DFT results

Within HSE06 (relaxed in HSE06), missing oxygen atom in a low-density amorphous InGaZnO<sub>4</sub> network of 5.53 g/cm³ (number of atoms: 168, sample index: 3, Fermi level: CBM, reference: ½O<sub>2</sub>) (remark: a learned potential made the glass; not checked against measurements; corrected for the glass's own relaxation) is found to have a combined formation (lowest) and long-range migration energy, E<sub>f</sub> + E<sub>b</sub>, in the +2 charge state of 3.80 eV.
the sublimation Al2(dmap)2(Me)4(s) → Al2(dmap)2(Me)4(g) (molecular crystal, SG P21/c, 4 f.u./primitive cell, hypothetical packing from the In analog, disordered structure modeled as ordered) was studied in PBE0-D4//rev-vdW-DF2 (remark: the same calculation in rev-vdW-DF2 missed its lab check on differences between like compounds), where its ΔE<sub>sub</sub> (static, no vibrations) equals 103.7 kJ mol⁻¹, its enthalpy of sublimation at 298 K, estimated as the static sublimation energy minus 2RT equals 98.8 kJ mol⁻¹ and its D4 term of the sublimation energy excluding zero-point and thermal effects equals 112.9 kJ mol⁻¹.
Within PBEsol, the (110) facet of CoSi<sub>2</sub> (fluorite-type, no reconstruction, stoichiometric stepped surface with (111) terraces ending in a full Si-Co-Si layer, edge termination ranked most stable by PBEsol at the midpoint of the chemical potential range, minimum coordination number 6 (on Co)) (remark: not checked against measurements) is found to have a work function Φ of 4.97 eV.
Within HISS, V_S near the interface of amorphous Al<sub>2</sub>O<sub>3</sub> deposited on monolayer MoS<sub>2</sub> (1.5 Å into the monolayer MoS2 from interface 1, total charge 0, reaction: the S vacancy + H2 → 2 H on its cations) (remark: one path at one site in one model; not checked against measurements) is found to have an IS energy referenced to the separated reactants, neutral site and gas-phase H<sub>2</sub> of 0.16 eV and a ΔE<sub>FS</sub> vs. neutral site + H<sub>2</sub>(g) of -0.36 eV.
Randomly located copper vacancy defects (V_Cu) in tetragonal Al<sub>2</sub>Cu (I4/mcm) (concentration 19% on the copper sublattice, 6.2 per 100 sites overall) was studied in r2SCAN on PBEsol geometries, where its approximate Cu share of the projected DOS at the Fermi level equals 49 % and its approximate Al share of the projected DOS at the Fermi level equals 51 %.
Within ωB97X-D3(BJ), the transition state for gas-phase ligand exchange between GaF<sub>3</sub> and SiH<sub>2</sub>Cl<sub>2</sub> to give GaHF<sub>2</sub> and SiHCl<sub>2</sub>F (reaction path with 2S+1 = 1) is found to have a magnitude of the imaginary vibrational frequency of 115 cm^-1, a bond length d_Ga–Si of the additional bond between the two reacting species of 2.76 angstrom, a Mayer bond order for the additional inter-reactant Ga-Si bond of 0.19 and a sum of Hirshfeld charges on the atoms of the first reactant of -0.05 e.
An inhibitor layer of butanethiol (bound by BuSH + NH2* → C4H9S* + NH3) on (2×1)-reconstructed Si(100) with each dimer capped by one NH<sub>2</sub> and one H (NH<sub>2</sub> groups all on the same side of the row) (slab cell with a surface area of 1.18 nm²) was studied in optB88-vdW//r2SCAN+rVV10 (remark: r2SCAN+rVV10 missed its lab check on layers' densities and losses; this layer may not form), where its coverage at saturation, defined by site exhaustion or by further molecules gaining over 0.5 eV less than the first equals 3.4 molecules per nm².
Within transition-state theory on r2SCAN+rVV10, the reaction Mo(NMe2)4 → Mo(NMe2)3* + NMe2* (with one of the surface's OH pulled off it and onto the Mo in the product's settled form, so that the unit has no bond to the surface; Mo(NMe2)4 = tetrakis(dimethylamido)molybdenum) on OH-terminated amorphous Al<sub>2</sub>O<sub>3</sub> (7.2 OH nm⁻²) (1.11 nm² slab cell, gas phase at 10 Pa) (remark: this method missed its lab check on sticking probabilities; a higher saddle may lie on the way; a lower, reacted state exists; a product has no bond to the surface, and might desorb; a structure isn't fully relaxed; crowded by its periodic images; one patch of a glass that a learned potential made; other bonds change too; the product can fall back, so it assumes a further step that takes 1 s; the slab has a lower form; with estimated vibrations) is found to have a log10 of the net rate per site in s⁻¹ at 150 °C, for this reaction in the absence of competing ones of -10.9, a log10 of the net rate per site in s⁻¹ at 250 °C, for this reaction in the absence of competing ones of -12.3, a log10 of the net rate per site in s⁻¹ at 350 °C, for this reaction in the absence of competing ones of -13.3 and a log10 of the net rate per site in s⁻¹ at 450 °C, for this reaction in the absence of competing ones of -14.0.
La-site Al in hexagonal La<sub>2</sub>O<sub>3</sub> (spin-polarized, total moment 0 μB at charge state 0 and 1 μB at charge state -1) was studied in DD-r2SCAN (remark: depends on the cell's size), where its ΔQ in the one-dimensional configuration coordinate diagram (0/-1) equals 2.94 amu^½ Å and its peak atomic displacement for the 0/-1 charge-state pair equals 0.15 angstrom.
Within HSE06-D3(BJ)//r2SCAN+rVV10, the reaction N-H* + GaMe3 → N-GaMe2* + CH4 (first ligand exchange) on (10-10)-oriented AlN functionalized with a single NH<sub>2</sub> at every surface Al site and a single H at every surface N site (lateral cell size 0.93 nm²) (remark: r2SCAN+rVV10 missed its lab check on barriers) is found to have an intrinsic activation energy (adsorbed state to transition state) of 1.45 eV, a barrier height measured from the separated reactants of 0.32 eV and a reverse barrier height measured from the adsorbed product state of 1.13 eV.
Within ωB97M-V//ωB97X-D3(BJ), the gas-phase dissociation ZnCl(OiPr)⁺ → Zn(OiPr)⁺ + Cl (remark: not checked against measurements; the ion is at best metastable) is found to have a ΔE<sub>diss</sub>(0 K) of 3.21 eV.
Within optB88-vdW//r2SCAN+rVV10, the reaction Ru(C6H6)(chd) → Ru(chd)* + C6H6* (Ru(C6H6)(chd) = (benzene)(1,3-cyclohexadiene)ruthenium) at a full inhibitor layer of aniline (bound by aniline → C6H6N* + ½ H2; 4.5 per nm²) on clean TiN(100) (slab cell with a surface area of 1.78 nm²) (remark: not checked against measurements; a structure isn't fully relaxed; from a constrained structure, not a true saddle) is found to have an energy of the transition state with respect to the separated reactants of 5.92 eV, a barrier height measured from the adsorbed state of 6.62 eV and a ΔE‡ shift of the TS level by the inhibitor (inhibited − uninhibited, best site on each) of 6.90 eV.